DFT results

Q: What does BLYP give for the (11-20) surface plane of indium gallium aluminum antimonide (In2Ga2AlSb5) (R3m) (4.5 Å film) (remark: doubtful: it includes the strain energy of another functional's geometry)?
A: The γ_surf is 0.21 J/m².

Task: estimate the PBEsol result for the (100) surface plane of tantalum niobium nitride (TaNbN2) (Imm2) (8.7 Å film).
Answer: γ_surf 3.57 J/m²

Task: estimate the r2SCAN result for the (101) surface of AgAu (P4/mmm) (7.0 Å film) (remark: doubtful: it includes the strain energy of another functional's geometry).
Answer: γ_surf 0.87 J/m²

Task: estimate the PET-MAD-S 1.6 (machine-learned potential) result for the (11-20) surface plane of gallium vanadium carbide (GaVC2) (P6_3mc) (8.2 Å film).
Answer: γ_surf 1.89 J/m²

Task: estimate the PBE result for the (100) surface plane of barium bismuth antimonide (Ba4BiSb) (I4mm) (8.0 Å film).
Answer: γ_surf 0.39 J/m²

Task: estimate the LDA result for the (010) surface plane of Mg4Se3Te (Cm) (8.6 Å film) (remark: doubtful: it includes the strain energy of another functional's geometry).
Answer: γ_surf 0.54 J/m²

Task: estimate the optB88-vdW result for the (110) surface plane of intermetallic Ni3Sn4 (C2/m) (7.7 Å film) (remark: doubtful: it includes the strain energy of another functional's geometry).
Answer: γ_surf 1.20 J/m²

Q: What does PBE give for the (001) surface plane of rock-salt NiO (10.2 Å film) (remark: not the ground state; doubtful: it includes the strain energy of another functional's geometry)?
A: The γ_surf is 0.22 J/m².

Task: estimate the PET-OMAD-S (machine-learned potential) result for the (11-20) surface plane of GaInAsSb (P3m1) (6.6 Å film).
Answer: γ_surf 0.36 J/m²

Task: estimate the r2SCAN result for the (001) surface of B20 NiSi (P213) (8.9 Å film) (remark: doubtful: it includes the strain energy of another functional's geometry).
Answer: γ_surf 0.92 J/m²

Task: estimate the vdW-DF-cx result for the (0001) surface of C40 TaSi2 (P6222) (8.7 Å film) (remark: doubtful: it includes the strain energy of another functional's geometry).
Answer: γ_surf 2.74 J/m²

Q: What does vdW-DF give for the (10-10) surface of HfTi2N3 (P-3m1) (7.9 Å film) (remark: doubtful: it includes the strain energy of another functional's geometry)?
A: The γ_surf is 2.59 J/m².

Q: What does PBE+D3(BJ) give for the (11-20) surface plane of Ge3C (P-6m2) (5.5 Å film) (remark: doubtful: it includes the strain energy of another functional's geometry)?
A: The γ_surf is 0.43 J/m².

In the lab, Ag (Fm-3m) shows a mean surface energy of 1.14 J/m² (crystal-vapour).
Task: estimate the SCC-DFTB (tight binding) result for the (10-10) surface plane of hcp Ag (P6_3/mmc) (9.9 Å film).
Answer: γ_surf 1.08 J/m²

Task: estimate the PBE result for the (11-20) surface of ZnSiP2 (R3m) (7.5 Å film) (remark: doubtful: it includes the strain energy of another functional's geometry).
Answer: γ_surf 0.52 J/m²

Task: estimate the PET-OMAD-S (machine-learned potential) result for the (001) surface plane of yttrium boride (YB12) (Fm-3m) (7.5 Å film).
Answer: γ_surf 3.35 J/m²